Simulation summary

tetragonal Y-Ag compound YAg2 (I4/mmm, No. 139) / r2SCAN meta-GGA / interband ε2 (3 eV) 6.8 / interband ε2 (5 eV) 5.5
Sr2CrReO6 (Fm-3m) / r2SCAN+U / interband ε2 (0.5 eV) 1.3 / interband ε2 (0.75 eV) 0.30 / interband ε2 (1 eV) 0.10 / interband ε2 (1.25 eV) 0.04 / interband ε2 (1.5 eV) 0.01 / interband ε2 (2 eV) 0.00
Mg6Zn2Al (Immm) / r2SCAN meta-GGA / interband ε2 (3 eV) 5.2 / interband ε2 (5 eV) 1.1
tetragonal La-Zn-Sn-Bi compound La2ZnSnBi3 (P-4m2, No. 115) / r2SCAN+rVV10 / interband ε2 (0.5 eV) 64 / interband ε2 (0.75 eV) 33 / interband ε2 (1 eV) 22 / interband ε2 (1.25 eV) 13 / interband ε2 (1.5 eV) 11 / interband ε2 (2 eV) 14
Hf4NS5 (C2/m) / r2SCAN meta-GGA / interband ε2 (3 eV) 8.3 / interband ε2 (5 eV) 5.1
orthorhombic Ca3Ga2Ge3 (calcium gallium germanide) (Cmcm, No. 63) / r2SCAN meta-GGA / interband ε2 (0.5 eV) 29 / interband ε2 (0.75 eV) 25 / interband ε2 (1 eV) 18 / interband ε2 (1.25 eV) 9.3 / interband ε2 (1.5 eV) 10 / interband ε2 (2 eV) 15
Na3Pt9B5 (Cmcm) / r2SCAN meta-GGA / interband ε2 (0.5 eV) 33 / interband ε2 (0.75 eV) 47 / interband ε2 (1 eV) 39 / interband ε2 (1.25 eV) 31 / interband ε2 (1.5 eV) 27 / interband ε2 (2 eV) 18
orthorhombic Mg-Ga compound Mg5Ga (Amm2, No. 38) / r2SCAN meta-GGA / interband ε2 (3 eV) 3.9 / interband ε2 (5 eV) 0.76
Sr2La3Si7 (P-62m) / r2SCAN meta-GGA / interband ε2 (0.5 eV) 48 / interband ε2 (0.75 eV) 32 / interband ε2 (1 eV) 24 / interband ε2 (1.25 eV) 21 / interband ε2 (1.5 eV) 17 / interband ε2 (2 eV) 19
orthorhombic Ba-Mg-Ag compound BaMg2Ag (Cmcm, No. 63) / r2SCAN meta-GGA / interband ε2 (3 eV) 5.0 / interband ε2 (5 eV) 2.2
BaAuAlGe2 (I4mm) / r2SCAN meta-GGA / interband ε2 (3 eV) 12 / interband ε2 (5 eV) 6.9
orthorhombic Sc-Mg-Hf compound Sc2Mg3Hf2 (Cmmm, No. 65) / r2SCAN meta-GGA / interband ε2 (3 eV) 12 / interband ε2 (5 eV) 4.1
tetragonal Y-Pd-Cu-Ga compound Y2Pd4CuGa3 (P-4m2, No. 115) / r2SCAN meta-GGA / interband ε2 (3 eV) 8.4 / interband ε2 (5 eV) 6.1
tetragonal Ti2NbPtN (titanium niobium platinum nitride) (P4/mmm, No. 123) / r2SCAN meta-GGA / interband ε2 (3 eV) 11 / interband ε2 (5 eV) 8.1
orthorhombic Cu3TiTe2Se2 (Cmm2, No. 35) / r2SCAN meta-GGA / interband ε2 (0.5 eV) 7.9 / interband ε2 (0.75 eV) 4.6 / interband ε2 (1 eV) 3.4 / interband ε2 (1.25 eV) 3.0 / interband ε2 (1.5 eV) 2.3 / interband ε2 (2 eV) 1.8
monoclinic MgNiSi2 (magnesium nickel silicide) (P21/m, No. 11) / r2SCAN meta-GGA / interband ε2 (0.5 eV) 25 / interband ε2 (0.75 eV) 16 / interband ε2 (1 eV) 16 / interband ε2 (1.25 eV) 11 / interband ε2 (1.5 eV) 11 / interband ε2 (2 eV) 14
hexagonal NiAl6Ge2 (nickel aluminum germanide) (P-62m, No. 189) / r2SCAN meta-GGA / interband ε2 (0.5 eV) 60 / interband ε2 (0.75 eV) 48 / interband ε2 (1 eV) 48 / interband ε2 (1.25 eV) 44 / interband ε2 (1.5 eV) 46 / interband ε2 (2 eV) 48
NiIr3 (Cmmm) / r2SCAN meta-GGA / interband ε2 (0.5 eV) 147 / interband ε2 (0.75 eV) 98 / interband ε2 (1 eV) 58 / interband ε2 (1.25 eV) 46 / interband ε2 (1.5 eV) 43 / interband ε2 (2 eV) 30
monoclinic AlSbSe4 (C2/m, No. 12) / r2SCAN+rVV10 / interband ε2 (3 eV) 4.6 / interband ε2 (5 eV) 13
monoclinic Au-Zn-Ga compound Au6ZnGa2 (C2/m, No. 12) / r2SCAN meta-GGA / interband ε2 (0.5 eV) 100 / interband ε2 (0.75 eV) 80 / interband ε2 (1 eV) 55 / interband ε2 (1.25 eV) 38 / interband ε2 (1.5 eV) 32 / interband ε2 (2 eV) 14
ScAuGe (P-62m) / r2SCAN meta-GGA / interband ε2 (0.5 eV) 20 / interband ε2 (0.75 eV) 24 / interband ε2 (1 eV) 33 / interband ε2 (1.25 eV) 31 / interband ε2 (1.5 eV) 24 / interband ε2 (2 eV) 20
TaNbC (C2/m) / r2SCAN meta-GGA / interband ε2 (3 eV) 16 / interband ε2 (5 eV) 13
Ba2Pd4AgIn3 (P-4m2) / r2SCAN meta-GGA / interband ε2 (3 eV) 7.6 / interband ε2 (5 eV) 3.7
YbAlB4 (Cmmm) / r2SCAN meta-GGA / interband ε2 (3 eV) 9.1 / interband ε2 (5 eV) 8.6
monoclinic Ag-In-Ga compound AgInGa4 (C2/m, No. 12) / r2SCAN meta-GGA / interband ε2 (0.5 eV) 232 / interband ε2 (0.75 eV) 146 / interband ε2 (1 eV) 86 / interband ε2 (1.25 eV) 57 / interband ε2 (1.5 eV) 41 / interband ε2 (2 eV) 27
hexagonal Ho-Tc compound HoTc2 (P63/mmc, No. 194) / r2SCAN meta-GGA / interband ε2 (3 eV) 18 / interband ε2 (5 eV) 8.1
CaCoGa5 (P4/mmm) / r2SCAN meta-GGA / interband ε2 (3 eV) 17 / interband ε2 (5 eV) 5.7
hexagonal La5Sn3P (lanthanum tin phosphide) (P63/mcm, No. 193) / r2SCAN meta-GGA / interband ε2 (3 eV) 11 / interband ε2 (5 eV) 9.1
BaAg2In (R-3m) / r2SCAN meta-GGA / interband ε2 (0.5 eV) 51 / interband ε2 (0.75 eV) 31 / interband ε2 (1 eV) 22 / interband ε2 (1.25 eV) 15 / interband ε2 (1.5 eV) 13 / interband ε2 (2 eV) 9.0
monoclinic Y-Pd-In compound Y4Pd2In5 (P2/m, No. 10) / r2SCAN meta-GGA / interband ε2 (3 eV) 12 / interband ε2 (5 eV) 6.7
monoclinic Mo2P (molybdenum phosphide) (P21/m, No. 11) / r2SCAN meta-GGA / interband ε2 (3 eV) 24 / interband ε2 (5 eV) 12
tetragonal SrLaPd4Si4 (strontium lanthanum palladium silicide) (P4/mmm, No. 123) / r2SCAN meta-GGA / interband ε2 (3 eV) 7.3 / interband ε2 (5 eV) 7.1